With r²SCAN, we obtain for Sc$_{3}$SeS$_{2}$ [Immm, no. 71] a crystallographic density D$_{x}$ of 4.14 g/cm^3, an energy above the lowest-energy combination of other phases of 53 meV per atom and a N(E$_{F}$) of 0.52 per eV per atom.

With Boltzmann equation in the hybrid HSE06, we obtain for Sr$_{6}$YGa(BO$_{3}$)$_{6}$ [R-3, no. 148] (temperature: 300) an average lattice thermal conductivity at 300 K from the Boltzmann transport equation (HSE06) of 1.69 W/(m·K), a lattice thermal conductivity along the least conductive direction at 300 K (BTE, HSE06) of 1.60 W/(m·K), a ratio of maximum to minimum directional lattice thermal conductivity at 300 K from the Boltzmann transport equation with HSE06 of 1.17, a mean frequency-normalised phonon linewidth at 300 K from HSE06 Boltzmann transport of 3.05 % and a wave-like tunneling fraction of κ$_{L}$ at 300 K from the Boltzmann transport equation with HSE06 of 25.44 %.

With r²SCAN, we obtain for the La$_{3}$SnN(110) surface [Pm-3m, no. 221] a vacuum work function of 2.26 eV.

Calculations on SrNiGe [Pnma] with r²SCAN yield an unscreened plasma frequency ω$_{p}$ from the r²SCAN functional of 2.47 eV, a Drude relaxation time at 300 K of 13.3 fs, a relative temperature coefficient of the electron-phonon resistivity, d(ln ρ)/dT, at 300 K of 0.354 % per K, a resistivity anisotropy ρ$_{max}$/ρ$_{min}$ of 3.89 and an electrical resistivity due to phonon scattering at 300 K along the least resistive direction of 38.71 μΩ·cm.

With r²SCAN, we obtain for the HgCdSeS(001) surface [I2$_{1}$2$_{1}$2$_{1}$, no. 24] (remark: may be polar) a surface formation energy of 1.04 J m-2.

Calculations on Ni$_{5}$(SO$_{3}$)$_{4}$Br$_{2}$ [P-1, no. 2] with r2SCAN+U yield a max. atomic moment of 1.70 Bohr magnetons, a J$_{s}$ of 0.00 T and an energy of the lowest non-ferromagnetic order relative to the ferromagnetic state of -10 meV per magnetic atom.

Calculations on Cd(C6H6PO2)Cl·H2O [C2/c] with r2SCAN+rVV10 yield a maximum zone-center phonon frequency without the nonanalytic correction of 3596 cm-1, a wavenumber of the most intense Raman band in the 120–400 cm⁻¹ region of 125 cm-1, a Raman scattering efficiency of the strongest peak in the 120–400 cm⁻¹ range of 132.5 10⁻⁹ per cm and steradian, an area of the dominant Raman band in the 120–400 cm⁻¹ window normalised to the whole-spectrum area of 15 % and a total Raman efficiency S$_{tot}$ in the 120–400 cm⁻¹ window without LO lines of 342.0 10⁻⁹ per cm and steradian.

With Boltzmann equation in r2SCAN, we obtain for wittichenite (BiCu$_{3}$S$_{3}$) a r2SCAN BTE mode-averaged phonon linewidth normalized by frequency at 300 K of 16.56 %.